Formula, Symmetry, System, Theory, Result
Hf4TiAl3, Fmmm, +3% biaxial strain in the (001) plane, TM, density of states within about 0.2 eV of the Fermi level 1.027 states/eV per atom
Ga4ScZr, "P6/mmm, #191", -, HSE, bulk modulus 81 GPa